compound, space group, theory, lowest optical phonon at the zone centre (negative if imaginary) [cm⁻¹]
Hf₂Zr₂CN, "Cmmm, #65", PBEsol, 50.96
Ba₄SbTe₂Br, "I4/mmm, #139", PBEsol, 41.23
Sr₂PdGe₂, "C2/m, #12", PBEsol, 49.01
La₄RuAu, "C2/c, #15", PET-OMAD-S (machine-learned potential), 24.78